r²SCAN+rVV10 gives a surface O atom (bonded to 3 Zr, and to Si of the adsorbate; 0.7 Å below the adsorbate-free surface's top heavy atom) beside reacted SiH2I2 (split into SiH2 (on O and Zr), I (on Zr) and I (with no bond to the surface)) on hydroxylated m-ZrO2(-111) at a bridging OH coverage of 4.5 nm⁻² (surface coverage 0.75 nm⁻²) (remark: other products may be lower) a shortest bond length O-Zr of 2.14 Å, a longest bond length O-Zr of 2.65 Å and a bond length O-Si (to the adsorbate) of 1.64 Å.